When NiPd2Te2 (space group Ibam) (element: Te) is calculated with PBEsol, harmonic, the root-mean-square displacement of Te along one axis at 298 K by PBEsol is 0.0867 Å.